DFT results

the reaction CHCHCCHC* → CHCCHC* + CH* on Rh(100) | rev-vdW-DF2 (remark: this method missed its lab check) | activation barrier from the adsorbed reactant 0.96 eV
loss of the acetylacetonate ligand from Al(acac)(CH<sub>3</sub>)* giving Al(CH<sub>3</sub>)* + acac* on Mo(111), acac: acetylacetonate | r2SCAN+rVV10//rev-vdW-DF2 (remark: the same calculation in rev-vdW-DF2 missed its lab check) | activation barrier from the adsorbed reactant 1.86 eV
splitting of surface-bound SiH<sub>2</sub>Cl<sub>2</sub> into adsorbed SiHCl<sub>2</sub> and one hydrogen adatom on the silicon-terminated (110) face of Mo<sub>3</sub>Si precovered with 7.4 bromine atoms per square nanometer, 1.35 nm² surface supercell | optB88-vdW//rev-vdW-DF2 (remark: the same calculation in rev-vdW-DF2 missed its lab check on clean surfaces' barriers; the saddle has no imaginary mode on a rigid slab; the layer rearranges into a higher form than its reference, and a lower one may exist) | activation barrier from the adsorbed reactant 1.31 eV | energy of the transition state relative to the gas-phase reactant 0.89 eV
dissociation of CH<sub>3</sub>CCHC* into CH<sub>2</sub>CCHC* and H* on the Si-terminated HfSi(210) surface (lattice parameters b < c < a) | RPBE//rev-vdW-DF2 | activation barrier from the adsorbed reactant 0.98 eV
CF<sub>3</sub>C(O)<sub>2</sub>CC(CF<sub>3</sub>)O* → CC(CF<sub>3</sub>)O* + CF<sub>3</sub>C(O)O* on Ir(100) | rev-vdW-DF2 (remark: this method missed its lab check) | activation barrier from the adsorbed reactant 0.45 eV
the reaction CoCp2* → Co(cyclo[CCHCHCHCH])(Cp)* + H* on Co/Si-terminated CoSi(100) precovered with 1.9 (Cp) per nm², 1.56 nm² cell | RPBE//rev-vdW-DF2 | activation barrier from the adsorbed reactant 0.50 eV | energy of the transition state less that on the clean surface, both relative to the gas 0.38 eV
the reaction Mo(N(CH3)2)4* → Mo(CH3NCH2)(N(CH3)2)3* + H* on Si-terminated tetragonal MoSi2(112) precovered with 4.8 CH3 per nm², 1.65 nm² cell | r2SCAN+rVV10//rev-vdW-DF2 (remark: the same calculation in rev-vdW-DF2 missed its lab check on clean surfaces' barriers; the barrier may be too high, as the path starts above the reactants' lowest state) | activation barrier from the adsorbed reactant 2.02 eV | energy of the transition state relative to the gas-phase reactant 1.15 eV
SiF<sub>2</sub>I<sub>2</sub>* dissociation to SiF<sub>2</sub>I* + I* on the CoSi<sub>2</sub>(110) surface exposing both Co and Si | RPBE//rev-vdW-DF2 (remark: the reactant is unbound in this method, so this means little) | activation barrier from the adsorbed reactant 0.23 eV
reaction Ni(iPr-amd)2* → Ni(CH3CH(CH3)NC(CH2)NCH(CH3)CH3)(iPr-amd)* + H* on Ni/Si-terminated NiSi(111) precovered with 2.6 H per nm², 1.54 nm² cell, iPr-amd: N,N'-diisopropylacetamidinate | r2SCAN+rVV10//rev-vdW-DF2 (remark: the same calculation in rev-vdW-DF2 missed its lab check on clean surfaces' barriers; the layer rearranges into a higher form than its reference, and a lower one may exist; the barrier may be far too high, as the path may not begin at the reactant's lowest pose) | activation barrier from the adsorbed reactant 1.75 eV
reaction Ni(CH2CHCH2)(Cp)* → Ni(CH2CHCH)(Cp)* + H* on Ni-terminated δ-Ni2Si(100) (axes b < a < c) | RPBE//rev-vdW-DF2 (remark: an adsorbate's ring lies on the surface, and has nearly left its metal) | activation barrier from the adsorbed reactant 0.53 eV
the reaction AlH2(acac)* → AlH(acac)* + H* on Al/Ru-terminated RuAl(110), acac: acetylacetonate | r2SCAN+rVV10//rev-vdW-DF2 (remark: the same calculation in rev-vdW-DF2 missed its lab check; the slab's lower magnetic state isn't used; the top lies below the separated reactants or products) | activation barrier from the adsorbed reactant 0.05 eV | energy of the transition state relative to the gas-phase reactant -4.19 eV
SiH<sub>2</sub>I<sub>2</sub>(ads) → SiH<sub>2</sub>I(ads) + I(ads) on tetragonal WSi<sub>2</sub>(112) (Si termination, I precoverage 5.6 nm⁻²), 1.24 nm² surface supercell | rev-vdW-DF2 (remark: this method missed its lab check on clean surfaces' barriers; the surface itself rearranges; the layer has a lower arrangement that the search missed; the layer rearranges into a higher form than its reference, and a lower one may exist; may include a further rebuilding of the surface) | activation barrier from the adsorbed reactant 1.70 eV
reaction Ni(CH3NC(CH3)NCH2)(Me-amd)* → Ni(Me-amd)* + CH3NC(CH3)NCH2* on Ni(111), Me-amd: N,N'-dimethylacetamidinate | r2SCAN+rVV10//rev-vdW-DF2 (remark: the same calculation in rev-vdW-DF2 missed its lab check; the barrier may be too low, as DFT didn't follow the whole path; DFT didn't follow the whole path) | activation barrier from the adsorbed reactant 0.76 eV
the reaction HF* → F* + H* on Si-terminated C54-TiSi2(111) precovered with 15.4 F per nm², 1.36 nm² cell | RPBE//rev-vdW-DF2 (remark: the surface itself rearranges; the layer rearranges into a lower form than its reference; the layer has a lower arrangement that the search missed; counts from the reactant's rearranged layer; may include a further rebuilding of the surface) | activation barrier from the adsorbed reactant 0.95 eV
adsorbed CH<sub>3</sub>CH(CH<sub>2</sub>)CH<sub>3</sub> → adsorbed CH<sub>3</sub>C(CH<sub>2</sub>)CH<sub>3</sub> + adsorbed H on η2-CuAl(001) with Al/Cu termination, lattice axes labelled so that b < c < a | optB88-vdW//rev-vdW-DF2 (remark: the same calculation in rev-vdW-DF2 missed its lab check; the barrier may be too low, as DFT didn't follow the whole path) | activation barrier from the adsorbed reactant 0.97 eV
surface reaction CH<sub>3</sub>CH<sub>2</sub>OH* → CH<sub>3</sub>CH<sub>2</sub>O* + H* over Ru(0001) in the presence of 2.5 adsorbed acac groups per nm², 1.59 nm² cell, acac: acetylacetonate | optB88-vdW//rev-vdW-DF2 (remark: the same calculation in rev-vdW-DF2 missed its lab check on clean surfaces' barriers; the barrier may be too high, as the path starts above the reactants' lowest state) | activation barrier from the adsorbed reactant 0.98 eV